First-principles data

rev-vdW-DF2 gives the band of the bend of OH bonded to Hf and Si (one mode per cell) at the reacting site before the step O-H* + O-HfCl3* → (O)2HfCl2* + HCl (earlier: HfCl4 binds at O-H and loses Cl as HCl) on amorphous SiO2 with 4.1 OH per nm² (1.5 nm² cell) (remark: such values missed their lab check in r2SCAN+rVV10; one small patch, and a learned potential made the glass) an ω_harm of 1188 cm⁻¹.
r²SCAN+rVV10 gives the band of the Si-N stretch of N bonded to two C, Hf and Si (mixed with the skeletal bend at N bonded to two C, Hf and Si; one mode per cell) at the reacting site after the step Hf(NEtMe)4 → Hf(NEtMe)3* + NEtMe* on clean Si(100)-p(2×2) with buckled dimers (slab model with a cell area of 1.2 nm²) (remark: the product may have lower forms) an ω_harm of 624 cm⁻¹ and a harmonic frequency with H replaced by D of 568 cm⁻¹.
RPBE at r²SCAN's lattice gives a complex of Mg substituting for Si and Ti substituting for Si (Mg_Si–Ti_Si) in β-Si3N4 (space group P6_3/m) (charge -2, C1 symmetry, local vibrational mode: the 3rd highest of 4, mostly of atoms other than the defect's Mg) (remark: may lie within the host's longitudinal optical band) a harmonic vibrational wavenumber of 1133 cm⁻¹.